Simulation summary

We ran r²SCAN + spin-orbit coupling on Ba₄VN₄ (P1̄) (remark: The undoped crystal's own electrons and holes change the coefficient by 10 μV/K or more up to 10¹⁹ per cm³ at 300 K, up to 10²⁰ at 600 K and up to 10²⁰ at 900 K, and the second set's often at heavier doping and lower temperature too. Those values, of which some even have their sign reversed, hang on the gap, and on giving electrons and holes the same relaxation time. r2SCAN usually makes a gap too narrow. HSE06 gives these bands a gap of 0.36 eV) and found that its undoped electrical conductivity over relaxation time along the best-conducting direction at 300 K is 0.31 ×10¹⁸ per Ω m s, its undoped electrical conductivity over relaxation time along the best-conducting direction at 600 K is 3.3 ×10¹⁸ per Ω m s, its undoped electrical conductivity over relaxation time along the best-conducting direction at 900 K is 8.1 ×10¹⁸ per Ω m s, its second-highest principal conductivity over scattering time at 300 K without doping is 0.11 ×10¹⁸ per Ω m s, its second-highest principal conductivity over scattering time at 600 K without doping is 1.1 ×10¹⁸ per Ω m s and its second-highest principal conductivity over scattering time at 900 K without doping is 2.7 ×10¹⁸ per Ω m s.

When KSr₄(BO₃)₃ (Ama2) is calculated with r²SCAN, the longitudinal piezoelectric e constant maximised over direction is 0.15 C m⁻², the maximum longitudinal piezoelectric coefficient d_33* is 1.2 pC/N, the maximum shear piezoelectric coefficient d is 3.3 pC/N, the hydrostatic piezoelectric strain coefficient (magnitude) is 0.4 pC/N, the maximum longitudinal piezoelectric voltage coefficient is 15.5 mV m/N and the largest electromechanical coupling k_t² is 0.2 %.

We ran HSE06 + spin-orbit coupling on valence-band holes in BaSr₂As₂ (P3̄m1) and found that its peak τ-scaled power factor σS²/τ at 300 K is 25 ×10¹⁰ W/(m K² s), its peak τ-scaled power factor σS²/τ at 600 K is 33 ×10¹⁰ W/(m K² s) and its peak τ-scaled power factor σS²/τ at 900 K is 34 ×10¹⁰ W/(m K² s).

We ran r²SCAN on Ca₃WO₆ (R3̄) and found that its phonon cutoff frequency is 815 1/cm, its ⟨ω_ph⟩ is 347 1/cm, its Debye temperature from the first moment of the phonon density of states is 666 K, its widest phononic band gap is 65 1/cm, its zero-point vibrational energy is 64.6 meV/atom and its heat capacity per unit mass at constant volume and 298 K is 0.485 J g⁻¹ K⁻¹.